First-principles data

Formula & Case & Theory & Remark & Result \\
\hline
one In atom on free-standing monolayer 1H-MoS2 with two S vacancies, one in each face and as close as they can be, at 2% biaxial tension & at the transition state for passing through & r²SCAN+rVV10 & - & distance from the sheet's mid-plane 1.34 Å; Bader charge of In 0.36 e; Hirshfeld moment of In 0.00 μB; net spin moment 1 μB; shortest In-Mo distance 2.66 Å; deformation energy of the sheet 3.35 eV \\
one Cd atom on free-standing graphene with a 555-777 divacancy & where it lands & r²SCAN+rVV10 & this method missed its lab check & distance from the sheet's mid-plane 3.24 Å \\
one Sc atom on free-standing monolayer 1H-MoSe2 with two neighbouring empty Se columns & at its deepest site & r²SCAN+rVV10 & - & distance from the sheet's mid-plane 2.05 Å; Bader charge of Sc 1.57 e; Hirshfeld moment of Sc 0.02 μB; net spin moment 1 μB; shortest Sc-Se distance 2.57 Å; shortest Sc-Mo distance 2.75 Å \\
single Si atom on freestanding graphene with one O-substituted nanopore (six-carbon ring removed, all 6 rim C atoms replaced) & where it lands & r²SCAN+rVV10 & bonds of the sheet break open & distance from the sheet's mid-plane 0.83 Å; Bader charge of Si 1.49 e; magnetic moment in the PAW sphere of Si 0.00 μB; shortest distance from the guest Si to the sheet's O 1.75 Å; shortest distance from the guest Si to the sheet's C 1.89 Å; largest displacement of an atom of the sheet 1.22 Å \\